Computed values

We ran DFT (r2SCAN) on orthorhombic Pd₃SrGe (Imma) and found that its mean imaginary part of the interband dielectric function from 800 to 2500 nm is 20.
When tetragonal RhRuY₂ (P4/mmm) is calculated with DFT (r2SCAN), the mean imaginary part of the interband dielectric function from 800 to 2500 nm is 27.
We ran DFT (r2SCAN) on tetragonal Pd₂NiCr (P4/mmm) and found that its mean imaginary part of the interband dielectric function from 800 to 2500 nm is 41.
We ran DFT (r2SCAN) on Co2GaGe (P4/mmm) and found that its mean imaginary part of the interband dielectric function from 800 to 2500 nm is 17.
We ran DFT (r2SCAN) on tetragonal W₄V₅Ti (P4/mmm) and found that its mean imaginary part of the interband dielectric function from 800 to 2500 nm is 48.
We ran DFT (r2SCAN) on orthorhombic InZnTiMg (Pmmm) and found that its mean imaginary part of the interband dielectric function from 800 to 2500 nm is 28.
When tetragonal Pt₄TaY₂Si₃ (P-4m2) is calculated with DFT (r2SCAN), the mean imaginary part of the interband dielectric function from 800 to 2500 nm is 22.
When monoclinic Sc₄SiSeS₂ (P2/m) is calculated with DFT (r2SCAN), the mean imaginary part of the interband dielectric function from 800 to 2500 nm is 9.2.
We ran DFT (r2SCAN) on tetragonal Zn₄Au₈Y (I4/mmm) and found that its mean imaginary part of the interband dielectric function from 800 to 2500 nm is 53.
When orthorhombic Fe₅MnHf₆ (Immm) is calculated with DFT (r2SCAN), the mean imaginary part of the interband dielectric function from 800 to 2500 nm is 15.
When tetragonal Co₉V₂Ti (P4/mmm) is calculated with DFT (r2SCAN), the mean imaginary part of the interband dielectric function from 800 to 2500 nm is 40.
When hexagonal CuNiSi (P6₃/mmc) is calculated with DFT (r2SCAN), the mean imaginary part of the interband dielectric function from 800 to 2500 nm is 12.
We ran DFT (r2SCAN) on YPtSi2 (Immm) and found that its mean imaginary part of the interband dielectric function from 800 to 2500 nm is 21.
We ran DFT (r2SCAN) on NbPd2Pt9 (P4/mmm) and found that its mean imaginary part of the interband dielectric function from 800 to 2500 nm is 78.
We ran DFT (r2SCAN) on tetragonal Au₁₂PtPd₃ (P4/mmm) and found that its mean imaginary part of the interband dielectric function from 800 to 2500 nm is 13.
When orthorhombic Ga₆Ru₅Sc (Immm) is calculated with DFT (r2SCAN), the mean imaginary part of the interband dielectric function from 800 to 2500 nm is 33.
When tetragonal Nb₂Te (P4/nmm) is calculated with r2SCAN+rVV10, the mean imaginary part of the interband dielectric function from 800 to 2500 nm is 37.
We ran DFT (r2SCAN) on tetragonal Zn₂CaGe₂ (I4/mmm) and found that its mean imaginary part of the interband dielectric function from 800 to 2500 nm is 11.
When orthorhombic titanium digermanide (Cmcm) is calculated with DFT (r2SCAN), the mean imaginary part of the interband dielectric function from 800 to 2500 nm is 32.
When trigonal Pt₉Ca₃GeB₂ (P-3m1) is calculated with DFT (r2SCAN), the mean imaginary part of the interband dielectric function from 800 to 2500 nm is 27.
When monoclinic PdAg₃Br₆Cl₂ (C2/m) is calculated with r2SCAN+rVV10, the mean imaginary part of the interband dielectric function from 800 to 2500 nm is 11.
We ran DFT (r2SCAN) on tetragonal Al₆Au₂Ba₂Si₃ (I4mm) and found that its mean imaginary part of the interband dielectric function from 800 to 2500 nm is 37.
When tetragonal IrYSi (P4/nmm) is calculated with DFT (r2SCAN), the mean imaginary part of the interband dielectric function from 800 to 2500 nm is 26.
When orthorhombic ZnRu₂B (Cmcm) is calculated with DFT (r2SCAN), the mean imaginary part of the interband dielectric function from 800 to 2500 nm is 28.